{"formula": "NbN", "sg": "Fm-3m", "case": "under a constant hydrostatic pressure of 4 GPa, in tension along [111], other stresses relaxed, stress and strain counted from the hydrostatic state", "xc": "RPBE", "remark": "not checked against measurements; in r2SCAN the structure is unstable, or nearly so, even before it's strained; another distortion may set in much earlier; earlier instabilities weren't tested", "tensile σ_ideal (first true-stress peak) [GPa]": 94.6, "ε_eng at peak tensile stress [%]": 52.5}